{"compound": "Al5As2Sb3", "space_group": "Cm", "method": "PET-MAD-S 1.6+D3(BJ) (machine-learned potential)", "bulk modulus [GPa]": 58}
{"compound": "orthorhombic Ca₈Mg₅Zn", "space_group": "Cmmm", "method": "MACE-MPA-0 (machine-learned potential)", "bulk modulus [GPa]": 22}
{"compound": "orthorhombic CaMg₅Cu₂", "space_group": "Immm", "method": "PBEsol", "bulk modulus [GPa]": 43}
{"compound": "monoclinic MnTe₂S₆", "space_group": "C2/m", "method": "rVV10", "bulk modulus [GPa]": 33}
{"compound": "monoclinic La₂Ni₄Sb₂CN", "space_group": "C2/m", "method": "r2SCAN", "bulk modulus [GPa]": 115}
{"compound": "orthorhombic Ga₅As₃Se₃", "space_group": "Pmm2", "method": "r2SCAN", "bulk modulus [GPa]": 51}
{"compound": "rhombohedral Hf₄TeSe₃H₄I₄", "space_group": "R3m", "method": "MACE-MPA-0+D3(BJ) (machine-learned potential)", "bulk modulus [GPa]": 40}
{"compound": "Ca2Hf3ZrIr4", "space_group": "C222", "method": "SevenNet-0 (machine-learned potential)", "bulk modulus [GPa]": 117}